Calculated properties

Crystal, Symmetry, Method, Modulus of elasticity in shear [GPa], Tensile modulus [GPa], experiment
SrNi4As2, R-3m, PBEsol, 27, 76, -
SmPd2Al3, P6/mmm, r²SCAN, 66, 168, -
Ba2Ni2Si, R-3m, r2SCAN+rVV10, 15, 38, -
Ba3Y2F12, P4/mbm, r²SCAN, 23, 61, -
Sr2Ti2O5, P4/mmm, r²SCAN, 85, 213, -
Fe2Co2Al, R-3m, r2SCAN+rVV10, 109, 272, -
BaMgNi, P2_1/m, r2SCAN+rVV10, 11, 26, -
Zr5Ge2Te2, Cmce, r²SCAN, 57, 145, -
beta-tungsten oxide (W10O29), -, r²SCAN, 73, 192, -
La2Ag2Zn15, R-3m, r²SCAN, 44, 114, -
ZnGa2S4 (zinc thiogallate), P-42m, r2SCAN+rVV10, 35, 89, -
La4Zn2O, I4/mmm, r2SCAN+rVV10, 23, 61, -
ZrSbH, P-6m2, r²SCAN, 82, 198, -
HoBiS3, Pnma, r2SCAN+rVV10, 31, 77, -
Sm3ThAs4, Cmmm, r2SCAN+rVV10, 57, 140, -
4H-barium manganite, -, r²SCAN, 83, 207, -
MgHf4N5, I4/m, PBEsol, 182, 441, -
ZrMoN2, P6_3/mmc, r²SCAN, 124, 326, -
orthorhombic barium fluoride, Pnma, r2SCAN+rVV10, 23, 62, "BaF2 (Fm-3m): Young's modulus 65.8 GPa; BaF2 (frankdicksonite, Fm-3m): shear modulus 25.1 GPa (298 K)"
Hf3BN2, Immm, PBEsol, 177, 427, -
CsBiNb2O7, Pmc2_1, r²SCAN, 40, 98, -
TiMnFe4, F-43m, r²SCAN, 86, 218, -
PrCo2Ge2, I4/mmm, r²SCAN, 71, 175, -
niobium gallium carbide MAX phase, P6_3/mmc, r²SCAN, 112, 280, -
Sc2InTe4, Cmcm, r2SCAN+rVV10, 22, 58, -
MnTi7O8(SO4)8, P1, r²SCAN, 47, 110, -
Mn2HfSe6, P-3m1, r2SCAN+rVV10, 23, 57, -
AgHg7Cd16Se16S8, P1, r2SCAN+rVV10, 11, 32, -
Sc3CuGa2, P-3m1, r²SCAN, 44, 113, -
Hf6NiBi2, P-62m, r²SCAN, 66, 168, -
Sr5Pt2Zn5, Cmcm, r²SCAN, 18, 48, -
27R-SiC, R3m, r2SCAN+rVV10, 202, 469, "SiC (phase not stated): shear modulus 170 GPa (ceramic, sintered plate, average of nine points, ultrasonic pulse-echo); SiC (α, P63mc): Young's modulus 420 GPa (ceramic, pressureless sintered, about 96-99% dense, with sintering additives)"